DFT results

At the transition-state theory on ωB97M-V//r2SCAN+rVV10 level, tricarbonyl(trimethylenemethane)ruthenium adsorbed on amorphous SiO2 film surface with an areal OH density of 4.1/nm² (1.45 nm² cell) (remark: not checked against measurements; one patch of a glass that a learned potential made; the reference surface relaxed to a lower form; the slab has a lower form) shows an Arrhenius Ea for molecular desorption at 250 °C of 0.77 eV, a log10 of the rate coefficient for molecular desorption in s⁻¹ at 150 °C of 8.4, a log10 of the rate coefficient for molecular desorption in s⁻¹ at 250 °C of 10.2, a log10 of the rate coefficient for molecular desorption in s⁻¹ at 350 °C of 11.4 and a log10 of the rate coefficient for molecular desorption in s⁻¹ at 450 °C of 12.2.
According to rev-vdW-DF2, the elementary step CH2CNCH* + O* → CH2CNC* + OH* on Ir(111) (remark: not checked against measurements) has a ΔE of reaction with adsorbates at infinite separation of 0.38 eV.
At the ωB97M-V//ωB97X-D3(BJ) level, gas-phase fragmentation of the NbH4⁻ anion to H⁻ and neutral NbH3 (remark: not checked against measurements; a structure keeps a stray imaginary mode) shows a D(0 K) of 3.71 eV.
According to rev-vdW-DF2, Ru(cyclo[CCHCHCHCH])Cp adsorbed on Ru/Si-terminated CsCl-type RuSi(110) has a closest Ru(ads)–Si(surf) contact of 2.38 Å, a shortest Ru_ads–Ru_surf distance of 2.83 Å, a closest C(ads)–Ru(surf) contact of 2.17 Å, a d_max(Ru-C) within the adsorbate of 2.28 Å and a length of the longest C-C bond within the adsorbed species of 1.49 Å.
According to PBEsol ΔSCF on r2SCAN+rVV10 geometries, an O atom (bonded to C, and to W of the surface; accepting an H bond from O) of intact adsorbed acetylacetone (enol) on uncovered (110) face of tungsten (coverage 0.88 per nm²) (remark: its lab check passed, but had no case like this) has a binding energy of the O 1s photoemission line (zero at the Fermi level, calibrated using one measured line) of 531.42 eV.
According to r²SCAN, an In atom (bonded to 5 O; 2.39 Å from the defect) at an O vacancy (charge 0; the missing O was bonded to 2 In and 2 Ga; nearest metals Ga at 1.7 Å, In at 1.8 Å, In at 2.4 Å, Ga at 2.5 Å and In at 3.3 Å) in low-density a-InGaZnO4 (ρ = 5.53 g/cm³) (remark: such values missed their lab check, which had only other elements; a learned potential made the glass) has a QCC C_Q for In-115 of 304 MHz and an EFG asymmetry parameter η of 0.69.
At the PBEsol ΔSCF on r2SCAN+rVV10 geometries level, a C atom (bonded to 2 H and C, and to Cu of the surface; one of 2 alike) of intact adsorbed C2H4 on uncovered (111) face of copper (coverage 1.14 per nm²) shows a binding energy of the C 1s photoemission line (zero at the Fermi level, calibrated using one measured line) of 284.04 eV.
At the HSE level, interstitial hydrogen near the interface between amorphous Al2O3 and the underlying amorphous In3GaZn2O8 (2.1 Å into the amorphous In3GaZn2O8 from interface 1, bonded to 1 O at charge +1, bonded to 1 In + 1 Zn at charge -1) (remark: one site in one model; shallow levels aren't counted; includes a wider rearrangement of the stack) shows a Fermi-level-independent charge state in the band gap of amorphous In3GaZn2O8 of 1 e.
At the HSE level, substitutional N on the Te site (NTe) in alpha-GeTe (R3m) (remark: this method missed its lab check) shows an upper limit of the stable charge-state range of 0.00 e and a lowest stable charge state of -1 e.
At the rev-vdW-DF2 level, Al(CH3)2 adsorbed on the (110) facet of Al3Ta with Al as the terminating layer (remark: this method missed its lab check) shows a formation energy E_f with respect to solid aluminum and gaseous CH4 and H2 of 0.68 eV.
According to ωB97M-V//ωB97X-D3(BJ), dissociative electron attachment to gas-phase AlF3(CO) giving AlF2(CO)⁻ (a weakly bound complex of fragments) + F (remark: not checked against measurements) has a thermochemical threshold at 0 K of 5.01 eV.
At the PBEsol + transition-state theory with r2SCAN vibrations level, Al_ad on Al-terminated I4/mmm Al4Ca(112) (ideal cut, lowest-energy termination) (remark: the same calculation in r2SCAN missed its lab check on pure metals' adatoms) shows a log10 of the defect diffusivity perpendicular to [-110] in cm²/s at 300 °C of -8.7, a log10 of the surface-layer thickness–diffusivity product for mass transport (δD, cm^3 s^-1), 100 °C, across [-110], at exact stoichiometry of -27.6, a log10 of the surface-layer thickness–diffusivity product for mass transport (δD, cm^3 s^-1), 300 °C, across [-110], at exact stoichiometry of -21.3 and a log10 of the surface-layer thickness–diffusivity product for mass transport (δD, cm^3 s^-1), 400 °C, across [-110], at exact stoichiometry of -19.6.
At the r2SCAN + Kubo-Greenwood on PBEsol geometries level, C lattice sites left vacant at random in hexagonal WC (tungsten carbide) (P-6m2) (11.8 per 100 lattice sites, or 24% of the C sites, atoms at rest, averaged over directions) (remark: not checked against measurements) shows a residual electrical resistivity of 171 μΩ cm and a residual resistivity per unit defect concentration of 15 μΩ cm per % of sites.
According to r2SCAN + spin-orbit coupling, orthorhombic Sr3In11 intermetallic (Immm) (r2SCAN structure, axes a < b < c) has an average Fermi velocity of 7.66 ×10⁵ m/s.
At the optB88-vdW//rev-vdW-DF2 level, the reaction RhCp(CO)2* + O* → Rh(cyclo[CCHCHCHCH])(CO)2* + OH* on Rh(111) precovered with 10.2 O per nm² (1.57 nm² cell) (remark: the same calculation in rev-vdW-DF2 missed its lab check on clean surfaces' barriers; the clean surface's cell may differ in width; it binds differently on the clean surface) shows a coverage-induced shift of the transition-state energy from its clean-surface value, both relative to the gas phase of 2.68 eV.
According to HSE06 on r2SCAN+rVV10 geometries, antipolar orthorhombic (Pbca) Hf0.5Zr0.5O2 with Sm on 18.8% of the cation sites and compensating vacancies on 4.69% of the O sites (stress-free, one quasi-random Hf13Zr13Sm6O61 cell) (remark: not checked against measurements; the polar phase is strongly distorted; a more distorted form of the stress-free polar phase is lower; the antipolar phase is strongly distorted) has a total energy relative to the ferroelectric orthorhombic phase (Pca21) of -17.2 meV per formula unit.
According to binary-encounter-Bethe (BEB) theory on Hartree-Fock orbitals with an ωB97M-V threshold, gaseous V(O)Me3 (name: trimethyloxovanadium) (remark: not checked against measurements; Hartree-Fock's electronic state may differ from DFT's) has a total electron-impact ionization cross section at 100 eV of 13.7 Å², a total electron-impact ionization cross section at 200 eV of 11.1 Å², a total electron-impact ionization cross section at 500 eV of 6.67 Å² and a total electron-impact ionization cross section at 1000 eV of 4.08 Å².
At the r2SCAN+rVV10 level, the reaction Al* + 3 F* + 3 CH4(g) → Al vacancy + Al(CH3)3(g) + 3 HF(g) at a top Al atom (originally bonded to 2 O and 2 F) on amorphous Al2O3 with 7.2 F per nm² (1.11 nm² cell) (remark: this method missed its lab check on which materials etch; one patch of a glass that a learned potential made; the surface is metastable, as it has a lower form) shows an energy of the overall reaction per atom removed of 9.29 eV.
At the DD-r2SCAN level, a defect pair of a Si vacancy and substitutional B on the Si site (VSi–BSi) in zincblende SiGe (F-43m) (an ordered alloy, in its lowest form at each charge) (remark: the spin is unsure; the pair may not be bound; not checked against measurements) shows a lowest diagonal component of the elastic dipole tensor in its principal axes, for charge state -2 and a Fermi level at the valence band edge (positive if it swells the crystal) of -16.6 eV, an elastic dipole tensor, middle principal component, q = -2, EF at VBM, positive if the defect expands the lattice of -15.1 eV and an elastic dipole tensor, max. principal value (q = -2, EF at VBM, > 0 for expansion) of -10.5 eV.
At the r2SCAN+rVV10 level, a wurtzite-type Zn0.67Mg0.33O(0001) capacitor with Ta-terminated TaN(111) electrodes at zero bias (8 cation planes thick, ordered alloy with zigzag chains of the rarer cation, rock-salt TaN strained to fit the film, single domain, at the interface that the polarization points away from) (remark: not checked against measurements; an interface reacted) shows a 2D density of O(film)···Ta(electrode) close contacts of 18.4 per nm², a shortest O(film)–Ta(electrode) distance of 1.98 Å, an average O(film)–Ta(electrode) contact distance of 2.04 Å, a 2D density of Zn(film)···Ta(electrode) close contacts of 22.0 per nm², a shortest Zn(film)–Ta(electrode) distance of 2.86 Å and an average Zn(film)–Ta(electrode) contact distance of 3.02 Å.
At the GGA-PBEsol level, interstitial O in fluorite-type CoSi2 (Fm-3m) (in the lowest form on its migration path) (remark: not checked against measurements) shows a relaxation volume of 10.1 Å3.
At the DLPNO-CCSD(T)/CBS//B3LYP-D4 plus ωB97M-V/SMD solvation with no outer waters and a literature proton hydration energy level, [BF3(OH)]⁻ = [BOF3]²⁻ + H⁺ (aqueous) (remark: the same calculation in ωB97M-V/SMD missed its lab check; the method's mean absolute error on like measurements is 4.4 log units) shows a pKa value at 25 °C of 29.8.
At the scalar-relativistic r2SCAN level, a two-atom system of uncharged Mo and Pb in free space (lowest electronic state found) shows a HOMO energy at 1.5 Å of -3.67 eV, a HOMO energy at 1.6 Å of -3.82 eV, a HOMO energy at 1.8 Å of -4.38 eV, a HOMO energy at 2 Å of -4.76 eV, a HOMO energy at 2.2 Å of -4.49 eV and a HOMO energy at 2.4 Å of -4.30 eV.
According to r2SCAN+rVV10 + spin-orbit coupling, Mg adsorbed on free-standing single-layer 2H-WSe2 (remark: such values missed their lab check) has a (1+/0) donor level above the valence band of 0.49 eV, a (1+/0) donor level below the conduction band of 0.92 eV and a Fermi-level position of the +1/0 charge-state transition, with the vacuum level as zero of -4.60 eV.
At the r2SCAN-D4/SMD//B3LYP-D4 level, Ge–Si bond cleavage in Ge(OH)2F-SiH3 (a cluster model of SiGe) by OH⁻ in aqueous solution (3 further explicit waters, etchant at 1 mol/L, an alternative to the lowest path found, associative path) (remark: this method missed its lab check; ωB97M-V's barriers for Ge and SiGe are far above those from measured etch rates) shows a Gibbs free energy of activation ΔG‡ at 25 °C for the greatest climb from the reactants or any previously reached minimum of 116.0 kJ mol⁻¹.
According to LDA on r2SCAN+rVV10 geometries, a free-standing (111) film of 5 cation layers cut from monoclinic (P21/c) ZrO2 (with 2 × (O replaced by 2 F) on each face per 49 Å² cell) (remark: not checked against measurements) has a γ_surf (mean of both faces, relative to the crystal and free HF and H2O at 0 K) of 0.08 J/m², a ΔE vs. bulk m-phase (P21/c) and free HF and H2O at 0 K of 25.5 meV per cation, an oxygen-to-fluorine substitution energy of the bare film per O replaced by 2 F (reactant HF, byproduct H2O, negative if favorable) of -2.215 eV and a magnitude of the vacuum-level offset between the two faces of 0.00 eV.
At the PBEsol + transition-state theory with r2SCAN vibrations level, Ti-Si divacancy in TiSi2 (Cmcm) (remark: the same calculation in r2SCAN missed its lab check on diffusion in compounds; a lower path may exist) shows a base-10 logarithm of the c-axis defect diffusivity in cm²/s at 300 °C of -20.2.
According to LAK + defect scattering theory, a Si vacancy (VSi) in hexagonal TaSi2 (tantalum silicide) (P6222) (remark: not checked against measurements) has a Δρ0,avg/c in the dilute limit of 44.6 μΩ cm per at.%.
At the scalar-relativistic CCSD(T) level, an isolated pair of neutral He and S atoms (lowest electronic state found, head-on collision, by centre-of-mass energy) (remark: not checked against measurements) shows a distance of closest approach at 1000 eV of 0.1762 Å and a distance of closest approach at 3000 eV of 0.0893 Å.
At the r2SCAN+rVV10 level, the monoclinic P21/c phase of HfO2 with 3.12% uncompensated vacancies on the O sublattice (clamped to the polar phase's (001) plane at 0% biaxial strain, in its own lowest orientation, Hf32O62 cell) shows a cell angle beta of 98.7 deg, a cell volume normalized per cation site of 33.91 Å3 and a mean in-plane stress (tensile positive) of -0.5 GPa.
According to rev-vdW-DF2, cyclic C(C(C)2)CCC(CH3)(O)CHCH adsorbed on Ru(10-11) (remark: this method missed its lab check) has a formation energy (gas-phase references: CH4, H2O, H2) of 10.31 eV.
At the RPBE-D3//r2SCAN+rVV10 level, adsorbed NH3 on 4H-SiC(000-1):H with every surface C site bearing one H (coverage 1.02 per nm², intact) (remark: not checked against measurements) shows an Ead (negative values indicate attraction to the surface) of -0.17 eV.